| formula | system | theory | average length of the stretching bonds [Å] |
|---|---|---|---|
| hydroxylated α-cristobalite SiO₂(101) (single silanols, 4.9 OH/nm²) | band of the antisymmetric Si-C stretch of CH3 bonded to Si (mixed with the rock of CH3 bonded to Si; one mode per cell) at the reacting site before the step O-SiMe3* + GaMe3 → O-GaMe2* + SiMe4 (earlier: SiMe3(NMe2) binds at O-H and loses NMe2 as HNMe2), cell area 1.6 nm² | rev-vdW-DF2 | 1.871 |